* the reaction CH3NH2* → CH2NH2* + H* on Si-terminated TaSi2(10-12): harmonic transition-state theory on RPBE//rev-vdW-DF2 log10 k_fwd (s⁻¹) at 200 °C -3.6, log10 k_fwd (s⁻¹) at 300 °C -0.9, log10 k_fwd (s⁻¹) at 400 °C 1.1, lg(k_rev/s⁻¹) at 300 °C, site-normalised, unit coverages -0.9, reactive sticking coefficient at 300 °C (log10) -14.8
* CHC(CF3)O* + O* → CC(CF3)O* + OH* step on the (0001) surface of Ru: harmonic transition-state theory on rev-vdW-DF2 (remark: this method missed its lab check on barriers) log10 of the site-normalized forward rate constant in s⁻¹ at unit coverages, 200 °C -2.3, log10 of the site-normalized forward rate constant in s⁻¹ at unit coverages, 300 °C 0.4, log10 of the site-normalized forward rate constant in s⁻¹ at unit coverages, 400 °C 2.4, lg(k_rev/s⁻¹) at 300 °C, site-normalised, unit coverages 5.0
* CH3C(CH3)NC(CH3)NC(CH2)CH2* dissociation to CH3C(CH2)NC(CH3)NC(CH2)CH2* + H* at the (111) surface of copper: harmonic transition-state theory on optB88-vdW//rev-vdW-DF2 (remark: the same calculation in rev-vdW-DF2 missed its lab check on barriers) log10 k_fwd (s⁻¹) at 200 °C 5.9, log10 k_fwd (s⁻¹) at 300 °C 7.0, log10 k_fwd (s⁻¹) at 400 °C 7.8, lg(k_rev/s⁻¹) at 300 °C, site-normalised, unit coverages 8.4
* the reaction cyclo[CH(O)CHCHCHCH]* + O* → cyclo[CCHCH(O)CHCH]* + OH* on Mo(321): harmonic transition-state theory on r2SCAN+rVV10//rev-vdW-DF2 (remark: the same calculation in rev-vdW-DF2 missed its lab check on barriers) log10 of the site-normalized forward rate constant in s⁻¹ at unit coverages, 200 °C -2.5, log10 of the site-normalized forward rate constant in s⁻¹ at unit coverages, 300 °C 0.2, log10 of the site-normalized forward rate constant in s⁻¹ at unit coverages, 400 °C 2.1, lg(k_rev/s⁻¹) at 300 °C, site-normalised, unit coverages 5.3
* ligand-dissociation step Rh(cyclo[CH2CH2CHCHCH2CHCHCH])* ⟶ Rh* + cyclo[CH2CH2CHCHCH2CHCHCH]* at the Rh(211) surface: harmonic transition-state theory on RPBE//rev-vdW-DF2 (remark: the barrier may be too low, as DFT didn't follow the whole path; DFT didn't follow the whole path) log10 k_fwd (s⁻¹) at 200 °C 4.1, log10 k_fwd (s⁻¹) at 300 °C 5.7, log10 k_fwd (s⁻¹) at 400 °C 6.8, lg(k_rev/s⁻¹) at 300 °C, site-normalised, unit coverages 6.9
* AlH2Br* → AlH2* + Br* on the Al-terminated Al3Ti(110) surface: harmonic transition-state theory on rev-vdW-DF2 (remark: this method missed its lab check on barriers) log10 k_fwd (s⁻¹) at 200 °C 10.7, log10 k_fwd (s⁻¹) at 300 °C 11.1, log10 k_fwd (s⁻¹) at 400 °C 11.4, lg(k_rev/s⁻¹) at 300 °C, site-normalised, unit coverages 12.5, reactive sticking coefficient at 300 °C (log10) 0.0
* the reaction Si2H6* + Br* → SiH3SiH2* + HBr* on Si-terminated tetragonal WSi2(112): harmonic transition-state theory on r2SCAN+rVV10//rev-vdW-DF2 (remark: the same calculation in rev-vdW-DF2 missed its lab check on barriers; a lower path, on which other bonds change too, may exist) log10 of the site-normalized forward rate constant in s⁻¹ at unit coverages, 200 °C -1.0, log10 of the site-normalized forward rate constant in s⁻¹ at unit coverages, 300 °C 1.2, log10 of the site-normalized forward rate constant in s⁻¹ at unit coverages, 400 °C 2.8, lg(k_rev/s⁻¹) at 300 °C, site-normalised, unit coverages 6.7
* dehydrogenation of Hacac* to acac* and H* over Ir(111), Hacac: acetylacetone (enol), acac: acetylacetonate: harmonic transition-state theory on rev-vdW-DF2 (remark: this method missed its lab check on barriers) log10 k_fwd (s⁻¹) at 200 °C 9.2, log10 k_fwd (s⁻¹) at 300 °C 9.9, log10 k_fwd (s⁻¹) at 400 °C 10.3, lg(k_rev/s⁻¹) at 300 °C, site-normalised, unit coverages 7.8, reactive sticking coefficient at 300 °C (log10) 0.0